| crystal | case | theory | remark | contact hyperfine coupling to the Zn-67 nucleus [MHz] | smallest-magnitude principal component of the zinc-67 hyperfine interaction [MHz] | ⁶⁷Zn HFC tensor principal value of intermediate magnitude [MHz] | largest-magnitude principal value of the ⁶⁷Zn hyperfine tensor [MHz] |
|---|---|---|---|---|---|---|---|
| amorphous InGaZnO4 | Zn atom (neighbours O at 1.87, 1.90, 1.96 and 2.32 Å; nearest metal Ga at 3.08 Å; 3.24 Å from the defect) at an O vacancy holding one H (charge 0; as H on metal; the missing O was bonded to 1 In, 1 Ga and 1 Zn; nearest metals Ga at 1.8 Å, Zn at 2.1 Å, In at 2.5 Å, Zn at 2.7 Å and Zn at 3.2 Å) | DFT (r2SCAN) | not checked against measurements; a learned potential made the glass; it may ionize in a larger cell; the isotropic part lacks core polarization; this form is never the stable one in HSE06 | 27.9 | 26.6 | 27.3 | 29.8 |